Li3N (space group P6/mmm) by DFT (r2SCAN) => ⁷Li NQR frequency 0.353 MHz, ⁷Li quadrupolar coupling constant 0.706 MHz